Calculations on monoclinic KHO (space group P21, #4) with PBEsol yield a one-third of the trace of the high-frequency dielectric tensor of 2.565 and a directionally averaged long-wavelength refractive index of 1.602. Experiment gives KHO (P21/m) a refractive index of 1.492 (at 589 nm, middle principal value). Calculations on tetragonal K2TlVSe4 (space group I-42m, #121) with r2SCAN+D3(BJ) yield a one-third of the trace of the high-frequency dielectric tensor of 5.776 and a directionally averaged long-wavelength refractive index of 2.403. Calculations on ilmenite CdSnO3 with r2SCAN yield a one-third of the trace of the high-frequency dielectric tensor of 4.330 and a directionally averaged long-wavelength refractive index of 2.081. With PBEsol, we obtain for rhombohedral Lu4SiGe3O14 (space group R-3m, #166) a one-third of the trace of the high-frequency dielectric tensor of 4.402, a directionally averaged long-wavelength refractive index of 2.098 and a double refraction (n_e − n_o) of 0.019. With GAM, we obtain for tetragonal Ba3Sc2Cu2O5S2 (space group I4/mmm, #139) a one-third of the trace of the high-frequency dielectric tensor of 5.449, a directionally averaged long-wavelength refractive index of 2.334 and a double refraction (n_e − n_o) of -0.081. Calculations on orthorhombic BaO4IBr (space group Aea2, #41) with r2SCAN+D3(BJ)-ATM yield a one-third of the trace of the high-frequency dielectric tensor of 3.568 and a directionally averaged long-wavelength refractive index of 1.889. With SOGGA, we obtain for scheelite SrWO4 (uniaxial strain ε = -1.5% along [110]) a one-third of the trace of the high-frequency dielectric tensor of 3.587 and a directionally averaged long-wavelength refractive index of 1.894. In experiments on unstrained SrWO4 (scheelite, I41/a), the refractive index is 1.8678 (single crystal, at 808 nm, along c, minimum deviation prism). Calculations on monoclinic Ba3MoO6 (space group C2/m, #12) with r2SCAN+D3(BJ)-ATM yield a one-third of the trace of the high-frequency dielectric tensor of 4.468 and a directionally averaged long-wavelength refractive index of 2.114.